Simulation summary

* LaPt5Si2 in #71: DFT-r2SCAN unscreened Drude plasma energy 3.58 eV, smallest eigenvalue of the unscreened plasma frequency tensor 3.27 eV, lowest bulk plasmon energy 15.74 eV, solar absorptance of an opaque sample 44 %, visible light transmission (VLT) through a 10 nm film 26 %, energy width ΔE of the hyperbolic window 0.00 eV
* Fr2NaCdF6 in #225: DFT-r2SCAN unscreened Drude plasma energy 0.67 eV, lowest bulk plasmon energy 0.50 eV, above-plasmon transparency window width 0.09 eV, localised surface plasmon Q factor (−ε1/ε2) for 633 nm light 0.08, solar absorptance of an opaque sample 87 %, visible light transmission (VLT) through a 10 nm film 86 %
* Y2Rh3PtSi4 in #115: DFT-r2SCAN unscreened Drude plasma energy 4.16 eV, smallest eigenvalue of the unscreened plasma frequency tensor 2.66 eV, lowest bulk plasmon energy 18.32 eV, localised surface plasmon Q factor (−ε1/ε2) for 633 nm light 0.29, solar absorptance of an opaque sample 42 %, visible light transmission (VLT) through a 10 nm film 36 %
* VW2Cr in #225: DFT-r2SCAN unscreened Drude plasma energy 6.57 eV, lowest bulk plasmon energy 12.30 eV, solar absorptance of an opaque sample 36 %, visible light transmission (VLT) through a 10 nm film 15 %, average interband ε₂ between 800 and 2500 nm 41
* Sc3MgO in #8: DFT-r2SCAN unscreened Drude plasma energy 1.79 eV, smallest eigenvalue of the unscreened plasma frequency tensor 1.45 eV, lowest bulk plasmon energy 9.35 eV, localised surface plasmon Q factor (−ε1/ε2) for 633 nm light 0.20, solar absorptance of an opaque sample 46 %, visible light transmission (VLT) through a 10 nm film 34 %
* Sr2Mg3 in #43: DFT-r2SCAN unscreened Drude plasma energy 3.31 eV, smallest eigenvalue of the unscreened plasma frequency tensor 2.77 eV, lowest bulk plasmon energy 9.02 eV, localised surface plasmon Q factor (−ε1/ε2) for 633 nm light 2.0, solar absorptance of an opaque sample 23 %, visible light transmission (VLT) through a 10 nm film 54 %
* Ca2PtZn3Ge4 in #115: DFT-r2SCAN unscreened Drude plasma energy 4.85 eV, smallest eigenvalue of the unscreened plasma frequency tensor 3.53 eV, lowest bulk plasmon energy 14.42 eV, solar absorptance of an opaque sample 38 %, visible light transmission (VLT) through a 10 nm film 29 %, energy width ΔE of the hyperbolic window 0.00 eV
* Sr3Au3In8 in #71: DFT-r2SCAN unscreened Drude plasma energy 3.67 eV, smallest eigenvalue of the unscreened plasma frequency tensor 3.34 eV, lowest bulk plasmon energy 10.89 eV, localised surface plasmon Q factor (−ε1/ε2) for 633 nm light 0.16, solar absorptance of an opaque sample 36 %, visible light transmission (VLT) through a 10 nm film 17 %
* TaNiCuAl in #216: DFT-r2SCAN unscreened Drude plasma energy 4.76 eV, lowest bulk plasmon energy 17.06 eV, onset of interband transitions 0.35 eV, solar absorptance of an opaque sample 48 %, visible light transmission (VLT) through a 10 nm film 26 %, average interband ε₂ between 800 and 2500 nm 21
* Pt3AuB in #12: DFT-r2SCAN unscreened Drude plasma energy 5.87 eV, smallest eigenvalue of the unscreened plasma frequency tensor 5.17 eV, lowest bulk plasmon energy 23.05 eV, localised surface plasmon Q factor (−ε1/ε2) for 633 nm light 0.55, solar absorptance of an opaque sample 34 %, visible light transmission (VLT) through a 10 nm film 31 %
* Sr3Pd3Sn in #63: DFT-r2SCAN unscreened Drude plasma energy 2.73 eV, smallest eigenvalue of the unscreened plasma frequency tensor 1.57 eV, lowest bulk plasmon energy 10.15 eV, localised surface plasmon Q factor (−ε1/ε2) for 633 nm light 0.41, solar absorptance of an opaque sample 43 %, visible light transmission (VLT) through a 10 nm film 41 %
* Cu3Ag in #123: DFT-r2SCAN unscreened Drude plasma energy 8.72 eV, smallest eigenvalue of the unscreened plasma frequency tensor 8.39 eV, localised surface plasmon Q factor (−ε1/ε2) for 633 nm light 1.9, solar absorptance of an opaque sample 18 %, visible light transmission (VLT) through a 10 nm film 43 %, energy width ΔE of the hyperbolic window 0.00 eV
* ZrTiCS in #164: DFT-r2SCAN unscreened Drude plasma energy 2.70 eV, smallest eigenvalue of the unscreened plasma frequency tensor 2.02 eV, lowest bulk plasmon energy 21.07 eV, solar absorptance of an opaque sample 47 %, visible light transmission (VLT) through a 10 nm film 38 %, energy width ΔE of the hyperbolic window 0.00 eV
* Ba2Pd6AsP in R-3m: DFT-r2SCAN unscreened Drude plasma energy 2.74 eV, smallest eigenvalue of the unscreened plasma frequency tensor 2.21 eV, lowest bulk plasmon energy 19.82 eV, solar absorptance of an opaque sample 53 %, visible light transmission (VLT) through a 10 nm film 31 %, energy width ΔE of the hyperbolic window 0.00 eV
* LaMg3Pd in #11: DFT-r2SCAN unscreened Drude plasma energy 3.45 eV, smallest eigenvalue of the unscreened plasma frequency tensor 3.07 eV, lowest bulk plasmon energy 9.85 eV, localised surface plasmon Q factor (−ε1/ε2) for 633 nm light 0.75, solar absorptance of an opaque sample 33 %, visible light transmission (VLT) through a 10 nm film 29 %
* ErV2Al20 in #227: DFT-r2SCAN unscreened Drude plasma energy 2.76 eV, lowest bulk plasmon energy 16.40 eV, localised surface plasmon Q factor (−ε1/ε2) for 633 nm light 0.43, solar absorptance of an opaque sample 28 %, visible light transmission (VLT) through a 10 nm film 14 %, average interband ε₂ between 800 and 2500 nm 92
* Pt2CuGe in #63: DFT-r2SCAN unscreened Drude plasma energy 6.32 eV, smallest eigenvalue of the unscreened plasma frequency tensor 5.52 eV, lowest bulk plasmon energy 14.67 eV, localised surface plasmon Q factor (−ε1/ε2) for 633 nm light 0.35, solar absorptance of an opaque sample 35 %, visible light transmission (VLT) through a 10 nm film 27 %
* Zr5Te4 in #87: DFT-r2SCAN unscreened Drude plasma energy 2.49 eV, smallest eigenvalue of the unscreened plasma frequency tensor 2.39 eV, lowest bulk plasmon energy 18.21 eV, localised surface plasmon Q factor (−ε1/ε2) for 633 nm light 0.07, solar absorptance of an opaque sample 50 %, visible light transmission (VLT) through a 10 nm film 41 %
* La2Cu3Al5 in #72: DFT-r2SCAN unscreened Drude plasma energy 4.05 eV, smallest eigenvalue of the unscreened plasma frequency tensor 3.91 eV, lowest bulk plasmon energy 13.27 eV, solar absorptance of an opaque sample 41 %, visible light transmission (VLT) through a 10 nm film 25 %, energy width ΔE of the hyperbolic window 0.00 eV
* Ba3Ga4Al2 in C2/m: DFT-r2SCAN unscreened Drude plasma energy 2.76 eV, smallest eigenvalue of the unscreened plasma frequency tensor 1.70 eV, lowest bulk plasmon energy 10.60 eV, solar absorptance of an opaque sample 51 %, visible light transmission (VLT) through a 10 nm film 28 %, energy width ΔE of the hyperbolic window 0.00 eV
* MgPtSn in #62: DFT-r2SCAN unscreened Drude plasma energy 4.57 eV, smallest eigenvalue of the unscreened plasma frequency tensor 3.77 eV, lowest bulk plasmon energy 15.41 eV, localised surface plasmon Q factor (−ε1/ε2) for 633 nm light 0.24, solar absorptance of an opaque sample 39 %, visible light transmission (VLT) through a 10 nm film 29 %
* Sc11Ir4 in #225: DFT-r2SCAN unscreened Drude plasma energy 1.55 eV, solar absorptance of an opaque sample 53 %, visible light transmission (VLT) through a 10 nm film 26 %, average interband ε₂ between 800 and 2500 nm 24
* Ca2Ni3ZnP4 in P-4m2: DFT-r2SCAN unscreened Drude plasma energy 3.83 eV, smallest eigenvalue of the unscreened plasma frequency tensor 2.57 eV, lowest bulk plasmon energy 17.77 eV, localised surface plasmon Q factor (−ε1/ε2) for 633 nm light 0.13, solar absorptance of an opaque sample 48 %, visible light transmission (VLT) through a 10 nm film 50 %
* Y3ScSb2 in #71: r2SCAN+rVV10 unscreened Drude plasma energy 2.87 eV, smallest eigenvalue of the unscreened plasma frequency tensor 2.19 eV, lowest bulk plasmon energy 14.44 eV, solar absorptance of an opaque sample 57 %, visible light transmission (VLT) through a 10 nm film 44 %, energy width ΔE of the hyperbolic window 0.00 eV